DFT results

Q: What does r2SCAN give for an In atom (bonded to 5 O at 2.07 to 2.20 Å) in InGaZnO4 (amorphous, quench rate = 270 K/ps) (defect-free, quenched sample 2) (remark: such values missed their lab check, which had only other elements; a learned potential made the glass)?
A: The QCC C_Q for In-115 is -186 MHz and the EFG asymmetry parameter η is 0.64.

Task: estimate the LAK on r²SCAN geometries result for an In atom (bonded to 6 O; 2.70 Å from the defect) at interstitial H (charge -1; as a hydroxyl; nearest metals In at 2.3 Å, Zn at 2.4 Å, In at 2.6 Å, In at 2.7 Å and In at 3.4 Å) in amorphous oxide with a metal composition of In:Ga:Zn = 4:1:1 (remark: such values missed their lab check, which had only other elements; a learned potential made the glass; it may ionize in a larger cell; metals trap two of the electrons, and in HSE06 such forms are almost never as stable as charge +1; includes a lasting rearrangement of the glass).
Answer: QCC C_Q for In-115 144 MHz

Q: What does LAK on r²SCAN geometries give for an In atom (bonded to 6 O; 2.85 Å from the defect) at interstitial H (charge +1; as a hydroxyl; nearest metals Zn at 2.3 Å, Zn at 2.4 Å, In at 2.7 Å, In at 2.8 Å and Ga at 2.9 Å) in amorphous oxide with a metal composition of In:Ga:Zn = 4:2:3 (remark: such values missed their lab check, which had only other elements; a learned potential made the glass; the structure isn't a minimum in HSE06; includes a lasting rearrangement of the glass)?
A: The QCC C_Q for In-115 is 207 MHz.

Q: What does HSE06 on r²SCAN geometries give for an In atom (with a share of the trapped electrons; neighbours O at 2.09, 2.16, 2.24 and 2.26 Å; nearest metal In at 3.11 Å; 2.04 Å from the defect) at an O vacancy (charge 0; the missing O was bonded to 3 In; nearest metals In at 1.7 Å, In at 2.0 Å, In at 2.6 Å, In at 3.8 Å and In at 3.8 Å) in amorphous In2O3 (remark: such values missed their lab check, which had only other elements; a learned potential made the glass; it may ionize in a larger cell)?
A: The QCC C_Q for In-115 is -160 MHz and the EFG asymmetry parameter η is 0.09.

Q: What does r²SCAN with semicore states give for an In atom (bonded to 5 O at 2.08 to 2.25 Å) in amorphous oxide with a metal composition of In:Ga:Zn = 2:1:1 (defect-free, quenched sample 6) (remark: such values missed their lab check, which had only other elements; a learned potential made the glass)?
A: The QCC C_Q for In-115 is -190 MHz.

Q: What does LAK on r²SCAN geometries give for an In atom (bonded to 6 O; 3.75 Å from the defect) at an O vacancy (charge 0; the missing O was bonded to 1 In and 3 Zn; nearest metals In at 1.6 Å, Zn at 1.8 Å, Zn at 2.3 Å, Zn at 2.4 Å and Ga at 3.6 Å) in amorphous oxide with a metal composition of In:Ga:Zn = 1:1:2 (remark: such values missed their lab check, which had only other elements; a learned potential made the glass; the sign means little, as η is near 1)?
A: The QCC C_Q for In-115 is -298 MHz.

Q: What does LAK on r²SCAN geometries give for an In atom (bonded to 5 O; 3.39 Å from the defect) at an O vacancy (charge +2; the missing O was bonded to 3 In and 1 Zn; nearest metals Zn at 2.5 Å, In at 2.6 Å, In at 2.7 Å, In at 2.7 Å and In at 3.0 Å) in amorphous indium-zinc oxide (5:1 In:Zn) (remark: such values missed their lab check, which had only other elements; a learned potential made the glass)?
A: The QCC C_Q for In-115 is -245 MHz.

Q: What does HSE06 on r²SCAN geometries give for an In atom (bonded to 5 O at 2.05 to 2.44 Å) in amorphous oxide with a metal composition of In:Ga:Zn = 1:3:6 (defect-free, quenched sample 3) (remark: such values missed their lab check, which had only other elements; a learned potential made the glass)?
A: The QCC C_Q for In-115 is -396 MHz.